r²SCAN+rVV10 run on Ir1 Mo3 Te5 in P1 finished: volume = 27.7 Å³/atom